Simulation summary

Calculations on the initial uptake of trihydrido(trimethylamine)aluminium with no inhibitor on adsorbate-free TiN(100) versus a-Si3N4 with coverages of 4.3 NH2 nm⁻² and 4.3 NH nm⁻² (p_precursor = 10 Pa) with transition-state theory on optB88-vdW//r2SCAN+rVV10 (no better than guessing on published processes) (remark: r2SCAN+rVV10 missed its lab check on sticking probabilities; first steps on ideal surfaces, not a film's selectivity; one patch of a glass that a learned potential made; the slab has a lower form; this approach missed its lab check on selectivity; uptake on TiN(100) may be too high) yield a decades of uptake selectivity, TiN(100) over Si3N4, at 150 °C of 0.0 and a decades of uptake selectivity, TiN(100) over Si3N4, at 250 °C of 0.0.